Computed values

According to HSE06, Mg on Ga's site next to a vacancy of N in wurtzite GaN (space group P63mc) (charge +1, spin 1/2, about Cs symmetry, nucleus: Ga with 3 N at 1.89 Å, 3.55 Å from the atom with the most spin) (remark: this charge is never the stable one; the isotropic part lacks core polarization) has a ⁶⁹Ga A-tensor eigenvalue of least magnitude of -28.6 MHz, an intermediate-magnitude principal value of the ⁶⁹Ga hyperfine tensor of -28.7 MHz and a largest-magnitude principal value of the ⁶⁹Ga hyperfine tensor of 39.8 MHz. At the HSE06 level, Mn on Ga's site in beta-Ga2O3 (space group C2/m) (charge +1, spin 3/2, on the Ga site with 6 O at a mean 2.00 Å, about Cs symmetry, nucleus: Ga with 4 O at 1.82 to 1.89 Å, 3.31 Å from the atom with the most spin) (remark: the isotropic part lacks core polarization) shows a ⁶⁹Ga A-tensor eigenvalue of least magnitude of 6.08 MHz, an intermediate-magnitude principal value of the ⁶⁹Ga hyperfine tensor of 6.19 MHz and a largest-magnitude principal value of the ⁶⁹Ga hyperfine tensor of 8.74 MHz. According to HSE06, antimony incorporated on the gallium sublattice (Sb$_{Ga}$) in ZnGaInO$_4$ (space group No. 10) (Ga and Zn ordered in rows, charge +1, spin 1/2, about Cs symmetry, nucleus: Ga with 4 O at 1.87 to 1.91 Å, 3.28 Å from the atom with the most spin) (remark: this charge is never the stable one; the isotropic part lacks core polarization) has a ⁶⁹Ga A-tensor eigenvalue of least magnitude of 40.7 MHz, an intermediate-magnitude principal value of the ⁶⁹Ga hyperfine tensor of 41.0 MHz and a largest-magnitude principal value of the ⁶⁹Ga hyperfine tensor of 44.8 MHz.